Computed values

hybrid DFT (HSE06) predicts that FrAgSnCl2F4 (space group #5) has an electron effective mass of 0.58 mₑ.
DFT (LDA) gives MgHCl (space group #194) (+1.5% biaxial strain in the (11-20) plane) an electron effective mass of 0.38 mₑ.